Computed values

At the HSE level, HgMg2Te5Zn2 [R3m] (under 1 GPa pressure) shows a lowest Γ-point phonon frequency excluding acoustic modes (imaginary reported as negative) of 18.67 cm^-1. According to r²SCAN, Mg2Se3TeZn2 [Cm] has a lowest Γ-point phonon frequency excluding acoustic modes (imaginary reported as negative) of 52.17 cm^-1. According to r²SCAN, SnGePb6 [P3m1] has a lowest Γ-point phonon frequency excluding acoustic modes (imaginary reported as negative) of 11.46 cm^-1. At the r²SCAN level, In4MgO8Zn [F-43m] (-1.5% strain applied along the [111] axis) shows a lowest Γ-point phonon frequency excluding acoustic modes (imaginary reported as negative) of 80.77 cm^-1, a lattice thermal conductivity at 300 K, averaged over x, y and z of 18.79 W/m-K, a lattice contribution to the thermal conductivity normal to the c axis at 300 K of 18.81 W/m-K, a c-axis component of the lattice thermal conductivity tensor at 300 K of 18.75 W/m-K and a κl,avg (300 K, no isotope scattering) of 18.90 W/m-K. According to r²SCAN, Ni5Pd [R32] has a lowest Γ-point phonon frequency excluding acoustic modes (imaginary reported as negative) of 58.10 cm^-1. At the PET-OMat-S (machine-learned potential) level, Heusler Co2GaTa ((001) in-plane biaxial strain of -2.4%) shows a lowest Γ-point phonon frequency excluding acoustic modes (imaginary reported as negative) of 157.3 cm^-1. According to GGA-PBEsol, AgIr2Y2 [Immm] has a lowest Γ-point phonon frequency excluding acoustic modes (imaginary reported as negative) of 85.32 cm^-1, an electron-phonon coupling constant λ of 0.418 and an electron mean free path λ (300 K) of 6.514 nm. At the rev-vdW-DF2 level, 2Ha-Se2Ta (applied [1-100]–[0001] shear of +3.38%) shows a lowest Γ-point phonon frequency excluding acoustic modes (imaginary reported as negative) of 15.58 cm^-1. At the r²SCAN level, AuCa2Pt3 [R-3m] shows a lowest Γ-point phonon frequency excluding acoustic modes (imaginary reported as negative) of 52.73 cm^-1. According to GGA-PBEsol, BeTe2Zn [P-4m2] (+0.8% strain applied along the [110] axis) has a lowest Γ-point phonon frequency excluding acoustic modes (imaginary reported as negative) of 71.71 cm^-1, a direction-averaged optical dielectric constant of 8.234, a lattice thermal conductivity at 300 K, averaged over x, y and z of 20.85 W/m-K, a lattice contribution to the thermal conductivity normal to the c axis at 300 K of 21.95 W/m-K, a c-axis component of the lattice thermal conductivity tensor at 300 K of 18.64 W/m-K and a κl,avg (300 K, no isotope scattering) of 22.68 W/m-K. At the PBEsol+D3 level, BaF4Pb [P4/mmm] shows a lowest Γ-point phonon frequency excluding acoustic modes (imaginary reported as negative) of 78.12 cm^-1. At the GGA-PBEsol level, elpasolite-type AgCs2F6K (remark: doubtful: a missing or small moment may come from starting with too little spin, or none) shows a lowest Γ-point phonon frequency excluding acoustic modes (imaginary reported as negative) of 26.52 cm^-1. At the MACE-MPA-0 (machine-learned potential) level, BaPb3Pt [I4mm] shows a lowest Γ-point phonon frequency excluding acoustic modes (imaginary reported as negative) of 31.77 cm^-1. At the MACE-MPA-0 (machine-learned potential) level, Lu2PdAg [P4/mmm] (on the lattice of Sc2PdAg) shows a lowest Γ-point phonon frequency excluding acoustic modes (imaginary reported as negative) of 64.64 cm^-1. At the r²SCAN level, Mn2OSe [I-42d] (with the lattice vectors of Cd2OSe) shows a lowest Γ-point phonon frequency excluding acoustic modes (imaginary reported as negative) of 87.83 cm^-1. According to rVV10, 1T-S2Ti (+1% strain applied along the [11-20] axis) has a lowest Γ-point phonon frequency excluding acoustic modes (imaginary reported as negative) of 98.33 cm^-1.